Calculated properties

Calculations on Zr3Cu2AuAl3 (#189) with vdW-DF-cx yield a formation energy per atom of -0.50 eV/atom.
Calculations on ZrZnAl2 (#123) with SCAN+rVV10 yield a formation energy per atom of -0.53 eV/atom.
With MS-PBEl, we obtain for ScPdAuSn (#216) a formation energy per atom of -0.80 eV/atom.
Calculations on TaNb2C2 (#166) with r²SCAN yield a formation energy per atom of -0.70 eV/atom.
With GGA-PBEsol, we obtain for Mn3HgSe2Te2 (#156) (remark: not the ground state) a formation energy per atom of -0.04 eV/atom.
With PET-MAD-S 1.6 (machine-learned potential), we obtain for SrAu2Si2 (#139) a formation energy per atom of -0.52 eV/atom.
With r²SCAN, we obtain for MgSiSe3 (#148) a formation energy per atom of -0.71 eV/atom.
Calculations on Pt4Al3Sn5 (#215) with TPSS (remark: doubtful: it includes the strain energy of another functional's geometry) yield a formation energy per atom of -0.58 eV/atom.
Calculations on ZrSnSe3Te (#156) with r²SCAN (remark: doubtful: it includes the strain energy of another functional's geometry) yield a formation energy per atom of -0.90 eV/atom.
With RPA@r2SCAN, we obtain for NaRhSe2 (#166) a formation energy per atom of -0.82 eV/atom.
With DFT-LDA, we obtain for BaRuZnGe2 (#119) a formation energy per atom of -0.33 eV/atom.
With PET-OMat-S (machine-learned potential), we obtain for SrAu5Zn (#119) a formation energy per atom of -0.44 eV/atom.
With PET-OMAD-S (machine-learned potential), we obtain for CdPb2SeTe2 (#119) a formation energy per atom of -0.23 eV/atom.
Calculations on K3In2I5 (#139) with mBEEF yield a formation energy per atom of -1.30 eV/atom.
With GGA-PBEsol, we obtain for Cu2AuIn (#123) a formation energy per atom of -0.06 eV/atom.
Calculations on Ta2Rh2In (#139) with GGA-PBEsol yield a formation energy per atom of -0.41 eV/atom.
With r²SCAN, we obtain for CaTaO3 (#127) a formation energy per atom of -3.06 eV/atom.
With DFT-LDA, we obtain for SrIn2SnO6 (R3) a formation energy per atom of -2.19 eV/atom.
Calculations on Sb2ScAlO6 (R3m) with MACE-MPA-0 (machine-learned potential) yield a formation energy per atom of -2.36 eV/atom.
With rVV10, we obtain for BiSeCl (P3m1) a formation energy per atom of -0.76 eV/atom.
Calculations on Zn2SnTe4 (#82) with GGA-PBEsol yield a formation energy per atom of -0.25 eV/atom.
Calculations on ordered Cd0.8Mg0.2Se (#166) with mBEEF (remark: doubtful: it includes the strain energy of another functional's geometry) yield a formation energy per atom of -0.65 eV/atom.
Calculations on PdAuNiSn2 (#156) with MS1 yield a formation energy per atom of -0.31 eV/atom.
Calculations on ZnC4H4Se4 (C2) with PET-MAD-S 1.6 (machine-learned potential) yield a formation energy per atom of 0.06 eV/atom.